DFT results

PET-OMat-S (machine-learned potential) gives monoclinic RuPdGe2 (P2_1, No. 4) an energy of formation of -0.32 eV/atom. PBEsol gives cubic Mo2Rh (Fm-3m, No. 225) an energy of formation of 0.81 eV/atom.